Computed values

hybrid DFT (HSE06) gives Pb2VCl6 in R-3, rhombohedral a calculated band gap of 2.39 eV.
hybrid DFT (HSE06) gives Cu2V3Sb(PO4)6 in P1, triclinic a calculated band gap of 0.27 eV.
hybrid DFT (HSE06) predicts that RaSr4Ti5O15 in P4/mmm, tetragonal has a calculated band gap of 3.28 eV.
hybrid DFT (HSE06) predicts that AgF in Cmcm, orthorhombic has a calculated band gap of 1.04 eV. When AgF (Fm-3m) is measured, the band gap is 2.8 eV.
DFT (r2SCAN) predicts that CsGa(SO4)2 in P-3 has a calculated band gap of 5.80 eV.
hybrid DFT (HSE06) gives Ca7H12At2 in P-6 a calculated band gap of 3.76 eV.
hybrid DFT (HSE06) gives CuCmO2 in R-3m, rhombohedral a calculated band gap of 3.72 eV.
DFT (r2SCAN) predicts that Sc11Mg9Zn4 in Cmmm, orthorhombic has a calculated band gap of 0.00 eV.
hybrid DFT (HSE06) gives BiScS2 in R-3m, rhombohedral a calculated band gap of 0.00 eV.
GW (G0W0@r2SCAN) gives AgSnF6 in P-1, triclinic a calculated band gap of 3.80 eV.
r2SCAN+U predicts that Ca2CoWO6 in R3, rhombohedral has a calculated band gap of 2.62 eV.
hybrid DFT (HSE06) gives Li3Pm2YS6 in C2/m (remark: 4f levels left out) a calculated band gap of 2.74 eV.
DFT (r2SCAN) gives Sc4CAs in C2/c a calculated band gap of 0.00 eV.
DFT (r2SCAN) predicts that Ca2AuSn in Fm-3m, cubic has a calculated band gap of 0.00 eV.
r2SCAN+rVV10 gives BaAgPuTe3 in Cmcm, orthorhombic a calculated band gap of 0.22 eV.
hybrid DFT (HSE06) predicts that Sc8Te4Se3S in R-3m has a calculated band gap of 0.00 eV.